DFT results

Task: estimate the DFT-PBE result for a (10-10)-oriented surface of V2AlC MAX phase (10.1 Å film).
Answer: work function Φ 3.88 eV

Task: estimate the DFT (LDA) result for a (0001)-oriented surface of Ni3Ti-type TiPd3 (11.3 Å film).
Answer: work function Φ 5.17 eV